Simulation summary

Q: What does r2SCAN give for Y3Rh9In3Si2 (P-62m)?
A: The field gradient Vzz (Y) is 4.17 ×10²¹ V/m², the field gradient's asymmetry (Y) is 0.11, the field gradient Vzz (In) is 1.71 ×10²¹ V/m², the field gradient's asymmetry (In) is 0.89, the quadrupole coupling size (In) is 31.9 MHz and the highest NQR line (In) is 4.96 MHz.

Task: estimate the r2SCAN result for Sr2ScIr4Ge3 (P-4m2).
Answer: field gradient Vzz (Sr) 2.01 ×10²¹ V/m², field gradient's asymmetry (Sr) 0.77, quadrupole coupling size (Sr) 14.9 MHz, highest NQR line (Sr) 2.35 MHz, field gradient Vzz (Sc) 1.65 ×10²¹ V/m² and field gradient's asymmetry (Sc) 0.00

Q: What does r2SCAN+rVV10 give for C8H14B2F8N2 (P21/c)?
A: The field gradient Vzz (B) is 0.092 ×10²¹ V/m², the field gradient's asymmetry (B) is 0.97, the quadrupole coupling size (B) is 0.090 MHz, the highest NQR line (B) is 0.052 MHz, the field gradient Vzz (N) is -0.80 ×10²¹ V/m² and the field gradient's asymmetry (N) is 0.18.

Q: What does r2SCAN give for Pa8ZrS17 (C2/m)?
A: The field gradient Vzz (Zr) is -5.76 ×10²¹ V/m², the field gradient's asymmetry (Zr) is 0.44, the quadrupole coupling size (Zr) is 24.5 MHz and the highest NQR line (Zr) is 7.10 MHz.

Q: What does r2SCAN give for DyMnB4 (Pbam)?
A: The field gradient Vzz (Mn) is 5.19 ×10²¹ V/m², the field gradient's asymmetry (Mn) is 0.56, the quadrupole coupling size (Mn) is 41.4 MHz and the highest NQR line (Mn) is 11.8 MHz.

Task: estimate the r2SCAN result for Sc13Ga2 (P-1).
Answer: field gradient Vzz (Ga) -2.57 ×10²¹ V/m², field gradient's asymmetry (Ga) 0.32, quadrupole coupling size (Ga) 10.6 MHz and highest NQR line (Ga) 5.41 MHz

Task: estimate the r2SCAN result for LaNi2Cu (R3m).
Answer: field gradient Vzz (La) -11.9 ×10²¹ V/m², field gradient's asymmetry (La) 0.00, quadrupole coupling size (La) 59.2 MHz, highest NQR line (La) 12.7 MHz, field gradient Vzz (Cu) 8.41 ×10²¹ V/m² and field gradient's asymmetry (Cu) 0.00

Q: What does r2SCAN give for Ti4GaSnN2 (P-6m2)?
A: The field gradient Vzz (Ga) is -15.0 ×10²¹ V/m², the field gradient's asymmetry (Ga) is 0.00, the quadrupole coupling size (Ga) is 62.0 MHz, the highest NQR line (Ga) is 31.0 MHz, the field gradient Vzz (Sn) is -26.0 ×10²¹ V/m² and the field gradient's asymmetry (Sn) is 0.00.

Q: What does r2SCAN+rVV10 give for Pb(OH)Cl (C2/m)?
A: The field gradient Vzz (H) is 4.25 ×10²¹ V/m², the field gradient's asymmetry (H) is 0.01, the quadrupole coupling size (H) is 0.294 MHz, the highest NQR line (H) is 0.221 MHz, the field gradient Vzz (Cl) is 3.82 ×10²¹ V/m² and the field gradient's asymmetry (Cl) is 0.65.

Q: What does r2SCAN+U give for AgFe(SeO3)2 (Pna21)?
A: The field gradient Vzz (Ag) is -6.49 ×10²¹ V/m², the field gradient's asymmetry (Ag) is 0.99, the field gradient Vzz (Fe) is -1.56 ×10²¹ V/m² and the field gradient's asymmetry (Fe) is 0.35.

Task: estimate the r2SCAN result for Ba3Al2Si3 (Cmcm).
Answer: field gradient Vzz (Al) 0.86 ×10²¹ V/m², field gradient's asymmetry (Al) 0.42, quadrupole coupling size (Al) 3.04 MHz and highest NQR line (Al) 0.883 MHz

Task: estimate the r2SCAN result for Pd2Zn (I4/mmm).
Answer: field gradient Vzz (Pd) 1.55 ×10²¹ V/m², field gradient's asymmetry (Pd) 0.00, quadrupole coupling size (Pd) 24.8 MHz, highest NQR line (Pd) 7.44 MHz, field gradient Vzz (Zn) -0.87 ×10²¹ V/m² and field gradient's asymmetry (Zn) 0.00

Q: What does r2SCAN give for Sr2PtGa4Ge3 (P-4m2)?
A: The field gradient Vzz (Sr) is 2.36 ×10²¹ V/m², the field gradient's asymmetry (Sr) is 0.68, the quadrupole coupling size (Sr) is 17.4 MHz and the highest NQR line (Sr) is 2.78 MHz.

Task: estimate the r2SCAN result for VMn3Pd12 (P4/mmm).
Answer: field gradient Vzz (V) -0.64 ×10²¹ V/m², field gradient's asymmetry (V) 0.00, quadrupole coupling size (V) 0.802 MHz and highest NQR line (V) 0.172 MHz

Task: estimate the r2SCAN result for Ca3CuIn3Sn2 (P-62m).
Answer: field gradient Vzz (Ca) -0.97 ×10²¹ V/m², field gradient's asymmetry (Ca) 0.47, quadrupole coupling size (Ca) 0.959 MHz, highest NQR line (Ca) 0.201 MHz, field gradient Vzz (Cu) 0.52 ×10²¹ V/m² and field gradient's asymmetry (Cu) 0.00

Q: What does r2SCAN+rVV10 give for KCdBr2F (P21/m)?
A: The field gradient Vzz (F) is 6.24 ×10²¹ V/m² and the field gradient's asymmetry (F) is 0.13.